Simulation summary

HSE run on Sr2NF (strontium nitride fluoride) (Fd-3m), (001) slab, d_slab = 10.6 Å finished: ionization potential = 2.91 eV
GGA-PBEsol run on HfPt2, slab cut parallel to the (101) plane, thickness ≈ 13 Å, indexed as {301} in the underlying tetragonal cell, Ni substituted for the outermost Pt finished: mean distance to the nearest neighbour = 2.642 Å, height between the outermost atoms = 10.73 Å, distance from a replaced site to the nearest atom of the rest of the film = 2.518 Å
PBEsol+SOC run on Pu (plutonium) (Fddd), (010) slab, d_slab = 9.7 Å finished: surface energy = 2.22 J/m²
MS0 run on Rb3RhH6(110) (Fm-3m), d_slab = 6.1 Å finished: surface energy = 0.31 J/m²